First-principles data

Formula	Space group	System	Functional	Remark	Result
Mo1 O2 Sn1	C2/m, #12	-	DFT (LDA)	doubtful: the run may have ended in a false, metastable or unconverged electronic or spin state	D(E) averaged from about 0.4 eV below to about 0.4 eV above E_F 0.800 states/eV per atom; highest spin moment of any atom 0.000 μB
Hf1 In6 Sc4 Ti1	I4/mmm, #139	-	N12	-	D(E) averaged from about 0.4 eV below to about 0.4 eV above E_F 0.904 states/eV per atom; highest spin moment of any atom 0.000 μB
Bi2 S3 Sb1 Sc6	C2/m, #12	uniaxial [010] strain of +0.8%	DFT-r2SCAN	-	D(E) averaged from about 0.4 eV below to about 0.4 eV above E_F 0.475 states/eV per atom; energy relative to the unstrained structure 0.475 meV/atom; uniaxial stress σ (positive in tension) 0.851 GPa
Hf1 Mg1 Ni2	Cmmm, #65	-	DFT-r2SCAN	-	D(E) averaged from about 0.4 eV below to about 0.4 eV above E_F 0.604 states/eV per atom; maximum phonon frequency at Γ (simulation cell) 284.1 cm^-1
Hg4RhNi	I4/mmm	-	DFT (LDA)	-	D(E) averaged from about 0.4 eV below to about 0.4 eV above E_F 0.423 states/eV per atom
In1 Y2 Zn1	P4/mmm, #123	-	DFT-PBEsol	-	D(E) averaged from about 0.4 eV below to about 0.4 eV above E_F 0.681 states/eV per atom
Cr2 Mo1 Pt3 Rh6	C2/m, #12	-	DFT (LDA)	-	D(E) averaged from about 0.4 eV below to about 0.4 eV above E_F 1.056 states/eV per atom; spin polarization around the Fermi energy 37.91 %; highest spin moment of any atom 2.471 μB
Ba2Sr2Mg4SiGe3	I4mm	-	DFT-HSE06	-	D(E) averaged from about 0.4 eV below to about 0.4 eV above E_F 0.069 states/eV per atom; enthalpy of mixing ΔH_mix from the P4mm end members BaSrMg2Si2 and BaSrMg2Ge2 -0.350 meV/atom